Calculations on P_C in hexagonal lanthanum lead carbide La5Pb3C (P63/mcm) (on 1 of 4 sublattice sites) with r2SCAN yield a substitutional energy of -3.20 eV.